First-principles data

PET-OMAD-S (machine-learned potential) predicts that cubic Cs2AgBiF6 (Fm-3m, no. 225) has a volume per atom of 20.1 Å^3/atom.
r²SCAN predicts that tetragonal MnFeCo3Ni3 (P-4m2, no. 115) ((001)-plane biaxial strain: -3%) has an ε⊥ (normal to the (001) plane) of 3.178 %.
WC gives orthorhombic Ge3N2O3 (Cmc21, no. 36) an effective mass of electrons of 0.17 m_e.
PBE predicts that a freestanding sheet of WS2 has an EA of 3.87 eV.
PET-MAD-S 1.6 (machine-learned potential) gives trigonal Al2PAs (P3m1, no. 156) (-1% [0001] uniaxial strain) a volume per atom of 21.6 Å^3/atom.
r²SCAN predicts that orthorhombic GeSn3O8 (Pmmm, no. 47) has a calculated direct gap Eg,dir of 0.352 eV.
LDA gives hexagonal WSeTe (P-6m2, no. 187) (+1% (0001) biaxial strain, out-of-plane dimension fixed) a calculated direct gap Eg,dir of 0.532 eV.
BLYP gives orthorhombic S (Cmmm, no. 65) a K0 of 68 GPa. Measurements on S (Fddd) find a bulk modulus of 7.8 GPa (298 K).
PBE+D4 predicts that trigonal Al5InN6 (P-3m1, no. 164) (+5.4% [1-100]/[0001] shear strain) has an E_strain of 13.48 meV atom⁻¹ and a shear stress τ of 8.897 GPa.
PBE gives monoclinic Hf3ZrS8 (P2/m, no. 10) (constrained to the Hf3TiS8 lattice) a directionally averaged hole effective mass (harmonic mean) of 0.567 m_e.
LDA predicts that wurtzite BP (P63mc, no. 186) has an effective mass of electrons of 0.34 m_e. As measured, BP (zincblende, F-43m) has an electron mass of 0.67 m_e (300 K).
PBEsol predicts that tetragonal Zr2CN (P4/mmm, no. 123) has an enthalpy of formation of -1.50 eV/atom.
PBE gives Ta3NbV2N6 (P321) (+0.8% biaxial strain in the (0001) plane) (remark: doubtful) a density of electronic states g(E) within roughly 0.4 eV on either side of the Fermi level of 0.222 states/eV per atom.
PBEsol gives K4AsF (R-3m) a calculated band gap of 0.24 eV.
PBE predicts that orthorhombic Au2Bi2SnSb (Pmm2, no. 25) has a volume per atom of 28.5 Å^3/atom.
PBE predicts that rhombohedral ZnGeN2 (R3m, no. 160) has a single-crystal elastic constant C44 of 67.26 GPa.
PW91 predicts that cubic ScInN2 (Fd-3m, no. 227) (remark: doubtful: it includes the strain energy of another functional's geometry) has an E − E(R-3m ordering) of 3.234 meV atom⁻¹.
PBE predicts that CdInAlO4 (Imma) has an effective mass of electrons of 0.21 m_e.
r²SCAN+rVV10 gives wurtzite-derived MgGeN2 ((001)-plane biaxial strain: -2%) an effective mass of electrons of 0.27 m_e.
PW91 predicts that rhombohedral MgNiO2 (R-3m, no. 166) ((0001)-plane biaxial strain: -2.4%) has an effective mass of electrons of 1.88 m_e.
r²SCAN gives LuAl3O6 (R3) a calculated direct gap Eg,dir of 5.987 eV.
PBEsol predicts that tetragonal Hg2STe (P-4m2, no. 115) (uniaxially strained by +1.5% along [001], zero transverse strain) has an E_strain of 0.970 meV atom⁻¹ and a σ (uniaxial, tension positive) of 0.880 GPa.
PBEsol gives trigonal Au3Ag2Cu2Al2 (P3m1, no. 156) (1.5 GPa) a volume per atom of 15.0 Å^3/atom.
LDA gives trigonal Te (P3121, no. 152) a lowest optical phonon frequency at Γ (imaginary shown as negative) of 78.25 cm-1.
MACE-MPA-0 (machine-learned potential) predicts that orthorhombic Ge2ZrTiO6 (Pmm2, no. 25) (remark: doubtful: it relaxed to a cell whose proportions differ from the given one's by over 8%; without LO-TO splitting) has a highest Γ-point phonon frequency of 815 cm-1.
PBE gives triclinic Mn2FeSi12 (P-1, no. 2) an enthalpy of formation of -0.03 eV/atom.
PET-OMAD-S (machine-learned potential) predicts that rhombohedral TlAl7 (R-3m, no. 166) has a volume per atom of 18.2 Å^3/atom.
PBEsol gives zincblende HgSe (F-43m, no. 216) ((111)-plane biaxial strain: -1.2%) an E_strain of 2.262 meV atom⁻¹ and a mean in-plane stress (negative in compression) of -1.007 GPa.
PBE gives RhCo (P-3m1) (+1% uniaxial strain along [11-20]) an avg. transverse strain εT of -0.271 %.
PET-OMat-S (machine-learned potential) predicts that hexagonal Ti2CCd (P63/mmc, no. 194) has a volume per atom of 15.2 Å^3/atom.
PET-MAD-S 1.6 (machine-learned potential) gives RbSr2AsI2 (P-6m2) a lowest optical phonon frequency at Γ (imaginary shown as negative) of 41.84 cm-1.
PBE gives K3Cl2Br (P-3m1) (+2% biaxial strain in the (0001) plane, other dimensions held) an average nearest-neighbor distance ⟨dNN⟩ of 3.345 Å, a shortest Br nearest-neighbour distance of 3.442 Å and a longest center-to-vertex distance in the Br coordination polyhedron of 3.453 Å.